AlGaTe3 (#11)
functional: r2SCAN+D3(BJ)
average of the 5 shortest interatomic distances from the Al site: 2.736 Å